DFT results

Task: estimate the DFT (r2SCAN) result for the (310) surface of Co7Al3 (C2/m).
Answer: surface energy 2.5 J/m2

Q: What does DFT (r2SCAN) give for Al4FeMn3 (No. 123)?
A: The net magnetic moment μ is 0.1 μB/atom.

Task: estimate the DFT (r2SCAN) result for CuO4Tc (No. 14).
Answer: volumetric mass density 5.91 g/cc, E_hull (compound itself excluded from the hull) 99 meV per atom and cohesive energy Ec 4.77 eV/atom

Task: estimate the DFT (r2SCAN) result for Li3BaCaPN4 (Cc).
Answer: net magnetic moment μ 0.0 μB/atom

Q: What does hybrid DFT (HSE06) give for enargite-type Cu3PS4?
A: The computed energy band gap is 2.5 eV.

Q: What does DFT (r2SCAN) give for Ga9Al7O24 (P1)?
A: The shallow-donor binding energy in the hydrogenic effective-mass approximation is 31.9 meV, the effective donor Bohr radius aD is 16.4 angstrom and the static permittivity εs in the screened Coulomb potential of a point charge is 13.6.

Task: estimate the DFT (r2SCAN) result for the Au3CuInPd5 (221) surface (No. 12).
Answer: surface energy 1.2 J/m2

Q: What does DFT (r2SCAN) give for Al8Sb2Te9 (No. 4)?
A: The volumetric mass density is 4.41 g/cc, the E_hull (compound itself excluded from the hull) is 34 meV per atom and the cohesive energy Ec is 3.32 eV/atom.